Calculated properties

Sn2S3Se (space group Ima2), antimony-on-selenium substitution, 1 of 4 replaced / PET-OMat-S (machine-learned potential) / energy of substitution: 1.50 eV
Ga2InP2As (space group P3m1), sulfur-on-phosphorus substitution (next to 4 Ga), 1 of 8 replaced / GGA-PBEsol / energy of substitution: 0.21 eV
InGa4AlSb6 (space group P3m1), Zn substituting for Ga (site 4 of 4), 1 in 12 / GGA-PBE / energy of substitution: 0.36 eV
Ga5PAs4 (space group Cm), Sn substituting for As (site 3 of 4), 1 in 12 / GGA-PBE (remark: doubtful: it includes the strain energy of another functional's geometry) / energy of substitution: 1.49 eV
InBP2 (space group R3m), Sn substituting for In, 1 in 7 / PET-OMat-S (machine-learned potential) / energy of substitution: 0.28 eV
Ag (space group Fm-3m), Au substituting for Ag, 1 in 27 / GGA-PBE / energy of substitution: -0.20 eV
o-zirconium ruthenium phosphide, sulfur-on-phosphorus substitution, 1 of 8 replaced / GGA-PBEsol / energy of substitution: 0.62 eV
HfMoCN (space group P3m1), Zr substituting for Hf, 1 in 9 / GGA-PBE (remark: doubtful: it includes the strain energy of another functional's geometry) / energy of substitution: 0.10 eV
Ge6STe5 (space group P1), copper-on-germanium substitution (site 4 of 6), 1 of 12 replaced / AM05 (remark: doubtful: it includes the strain energy of another functional's geometry) / energy of substitution: 0.51 eV
PtIr (space group Pmmn), cobalt-on-platinum substitution, 1 of 16 replaced / GGA-PBEsol / energy of substitution: -0.11 eV
Al5Mo (space group P6322), zinc-on-aluminum substitution (site 1 of 3), 1 of 30 replaced / GGA-PBEsol / energy of substitution: 0.31 eV
TiZrBa2O6 (space group Fm-3m), chlorine-on-oxygen substitution, 1 of 24 replaced / GGA-PBEsol / energy of substitution: 3.80 eV
Pb3Mg3S5Se (space group P3m1), indium-on-lead substitution (site 3 of 3), 1 of 12 replaced / GGA-PBEsol (remark: doubtful) / energy of substitution: 0.49 eV
cubic strontium titanate (space group Pm-3m), phosphorus-on-oxygen substitution, 1 of 24 replaced / MACE-MPA-0 (machine-learned potential) / energy of substitution: 7.56 eV
TiW2HfSi4 (space group Pm), arsenic-on-silicon substitution (site 1 of 8), 1 of 16 replaced / SevenNet-0 (machine-learned potential) / energy of substitution: 0.22 eV
α-molybdenum diboride (space group P6/mmm), oxygen-on-boron substitution, 1 of 16 replaced / optB88-vdW (remark: doubtful: it includes the strain energy of another functional's geometry) / energy of substitution: 0.85 eV
Al2InCaAs (space group P3m1), silicon-on-aluminum substitution (4-fold site), 1 of 12 replaced / GGA-PBE / energy of substitution: 0.47 eV
ZnCdO2 (space group P-4m2), aluminum-on-zinc substitution, 1 of 8 replaced / SevenNet-l3i5 (machine-learned potential) / energy of substitution: -3.84 eV
InNaS2 (space group R-3m), selenium-on-sulfur substitution, 1 of 14 replaced / MACE-MPA-0 (machine-learned potential) / energy of substitution: 0.16 eV
Heusler AlFe2V, zinc-on-iron substitution, 1 of 16 replaced / PET-OMat-S (machine-learned potential) / energy of substitution: 1.42 eV
Al4RuMo (space group Cmmm), lead-on-aluminum substitution (next to 9 Al, 2 Mo and 3 Ru), 1 of 24 replaced / GGA-PBE / energy of substitution: 1.95 eV
Ge2Si3 (space group Cm), antimony-on-silicon substitution (site 4 of 6), 1 of 18 replaced / SCAN (remark: doubtful: it includes the strain energy of another functional's geometry) / energy of substitution: 1.20 eV
In2CS (space group R3m), gallium-on-indium substitution (4-fold site), 1 of 26 replaced / r²SCAN / energy of substitution: -0.41 eV
AuAg3 (space group P63/mmc), Pd substituting for Au, 1 in 6 / PET-OMat-S (machine-learned potential) / energy of substitution: -0.01 eV